{"formula": "Ni₂CuIn", "sg": "I4/mmm", "xc": "GGA-PBEsol", "lowest zone-center optical phonon frequency (negative if imaginary) [1/cm]": 148.6}
{"formula": "MoCr₄Pt", "sg": "F4̄3m", "case": "substitutional iron impurity at the chromium site, site fraction 1/16", "xc": "MACE-MPA-0 (machine-learned potential)", "substitution energy [eV]": 0.2}